Computed values

Within DFT (PBEsol), the point defect N_C in rock-salt CNb (Fm-3m) (doped with 6.25% nitrogen) is found to have a cell length a of 4.447 Å, an average distance from the dopant site to its 6 nearest neighbors of 2.274 Å and a volume change per atom of -0.225 %.